| formula | symmetry | case | method | remark | result |
|---|---|---|---|---|---|
| wurtzite aluminum nitride | P63mc, no. 186 | Ta in an interstitial position | DFT-r2SCAN | the guest may have taken a host atom's site | nearest-neighbour distance dNN of Ta (neighbour: N), charge +4 1.97 Å |
| β-silicon nitride | - | Ta on the Si site | DFT-HSE06 | this charge state isn't settled | nearest-neighbour distance dNN of Ta (neighbour: N), charge +1 1.91 Å; Ta off-site displacement, q = +1 0.13 Å; nearest-neighbour distance dNN of Ta (neighbour: N), charge 0 1.94 Å; Ta off-site displacement, q = 0 0.25 Å; nearest-neighbour distance dNN of Ta (neighbour: N), charge -1 1.93 Å; Ta off-site displacement, q = -1 0.35 Å |